{"compound": "homogeneous gas reaction PtCl2(CO)2 + SiCl3 → PtCl(CO)2 + SiCl4 (abstraction route)", "method": "ωB97X-D3(BJ)", "ΔS of reaction at 1 bar and 298 K [J/(mol K)]": 3.2, "zero-point energy correction to the reaction enthalpy [kJ mol⁻¹]": -2.5}
{"compound": "gas-phase reaction Al(CH3CH(CH3)O)(CH3)2 + SiH3NHSiH3 → Al(CH3CH(CH3)O)(N(SiH3)2)(CH3) + CH4", "system": "second reactant: a molecular model of an imide bridge; surface modeled: silicon nitride", "method": "ωB97X-D3(BJ)", "ΔS of reaction at 1 bar and 298 K [J/(mol K)]": -57.1, "zero-point energy correction to the reaction enthalpy [kJ mol⁻¹]": 2.3}
{"compound": "gas-phase ligand exchange between IrF6 and AlH(CH3)2 to form IrHF5 and Al(CH3)2F", "method": "ωB97X-D3(BJ)", "ΔS of reaction at 1 bar and 298 K [J/(mol K)]": 35.7, "zero-point energy correction to the reaction enthalpy [kJ mol⁻¹]": 2.7}
{"compound": "the gas-phase ligand exchange WO2Cl2 + BH3 → WH(O)2Cl + BH2Cl", "method": "ωB97X-D3(BJ)", "ΔS of reaction at 1 bar and 298 K [J/(mol K)]": 23.2, "zero-point energy correction to the reaction enthalpy [kJ mol⁻¹]": 2.2}
{"compound": "bimolecular gas-phase addition step BH3 + RuO4 → RuH(O)3(BH2O)", "method": "ωB97X-D3(BJ)", "remark": "a species has a lower, rearranged form", "ΔS of reaction at 1 bar and 298 K [J/(mol K)]": -121.2, "zero-point energy correction to the reaction enthalpy [kJ mol⁻¹]": 10.6}
{"compound": "formation of RhH(SiH3)Cl(CO)2 from RhCl(CO)2 and SiH4 by gas-phase oxidative addition", "method": "ωB97X-D3(BJ)", "ΔS of reaction at 1 bar and 298 K [J/(mol K)]": -140.4, "zero-point energy correction to the reaction enthalpy [kJ mol⁻¹]": 6.4}
{"compound": "the gas-phase reaction Si(CH3)3(OCH3) + Si(OOH)(OSiH3)3 → Si(CH3)3(OOSi(OSiH3)3) + CH3OH", "system": "second reactant: a molecular model of a hydroperoxide; surface modeled: silica", "method": "ωB97X-D3(BJ)", "ΔS of reaction at 1 bar and 298 K [J/(mol K)]": -31.9, "zero-point energy correction to the reaction enthalpy [kJ mol⁻¹]": -0.7}
{"compound": "the gas-phase reaction H2O + Si(OCH3)(OSiH3)3 → CH3OH + Si(OH)(OSiH3)3", "system": "second reactant: a molecular model of a methoxy group; surface modeled: silica", "method": "ωB97X-D3(BJ)", "ΔS of reaction at 1 bar and 298 K [J/(mol K)]": 16.0, "zero-point energy correction to the reaction enthalpy [kJ mol⁻¹]": 3.8}
{"compound": "the gas-phase ligand exchange BCl3 + SiH2Cl2 → BHCl2 + SiHCl3", "method": "ωB97X-D3(BJ)", "ΔS of reaction at 1 bar and 298 K [J/(mol K)]": 5.6, "zero-point energy correction to the reaction enthalpy [kJ mol⁻¹]": 2.2}
{"compound": "formation of ZrCl3 and HCl from ZrCl4 and a free H atom via gas-phase abstraction", "method": "ωB97X-D3(BJ)", "ΔS of reaction at 1 bar and 298 K [J/(mol K)]": 51.3, "zero-point energy correction to the reaction enthalpy [kJ mol⁻¹]": 13.3}
{"compound": "gas-phase protolysis RuCp2 + CH3OH → Ru(CH3O)Cp + CpH", "method": "ωB97X-D3(BJ)", "ΔS of reaction at 1 bar and 298 K [J/(mol K)]": 67.3, "zero-point energy correction to the reaction enthalpy [kJ mol⁻¹]": -5.1}
{"compound": "gas-phase reaction Hf(CH3O)(MeCp)2(CH3) + SiH3OH → Hf(OSiH3)(CH3O)(MeCp)2 + CH4", "system": "second reactant: a molecular model of a lone silanol, in its smallest model; surface modeled: silica", "method": "ωB97X-D3(BJ)", "ΔS of reaction at 1 bar and 298 K [J/(mol K)]": -31.0, "zero-point energy correction to the reaction enthalpy [kJ mol⁻¹]": 1.0}
{"compound": "H2O oxidative addition to [Ru(dmbd)(CO)2] forming [RuH(dmbd)(OH)(CO)2] in the gas phase", "system": "dmbd: 2,3-dimethylbutadiene", "method": "ωB97X-D3(BJ)", "remark": "a species has a lower, rearranged form", "ΔS of reaction at 1 bar and 298 K [J/(mol K)]": -157.7, "zero-point energy correction to the reaction enthalpy [kJ mol⁻¹]": 4.9}
{"compound": "the gas-phase reaction Si(CH3)3(OCH3) + Si(OH)(OSiH3)3 → Si(CH3)3(OSi(OSiH3)3) + CH3OH", "system": "second reactant: a molecular model of a lone silanol; surface modeled: silica", "method": "ωB97X-D3(BJ)", "ΔS of reaction at 1 bar and 298 K [J/(mol K)]": -36.0, "zero-point energy correction to the reaction enthalpy [kJ mol⁻¹]": 2.1}
{"compound": "gas-phase oxidative addition Ir(MeCp) + HI → IrH(MeCp)I", "method": "ωB97X-D3(BJ)", "ΔS of reaction at 1 bar and 298 K [J/(mol K)]": -161.4, "zero-point energy correction to the reaction enthalpy [kJ mol⁻¹]": 14.1}
{"compound": "silyl-transfer reaction TiCl4 + SiH4 → Ti(SiH3)Cl3 + HCl in the gas phase", "method": "ωB97X-D3(BJ)", "ΔS of reaction at 1 bar and 298 K [J/(mol K)]": 23.3, "zero-point energy correction to the reaction enthalpy [kJ mol⁻¹]": -3.9}